Calculated properties

When rhombohedral Be2Zn5S4Se3 in R3m, rhombohedral is calculated with SOGGA (remark: doubtful: it includes the strain energy of another functional's geometry), the formation enthalpy is -0.72 eV/atom.

We ran DFT (PBEsol) on rhombohedral Al6Si5 in R-3c, rhombohedral (ε_biax = -2.4% in the (0001) plane) and found that its frequency of the lowest Γ-point optical mode (negative values denote imaginary frequencies) is 51.36 cm-1.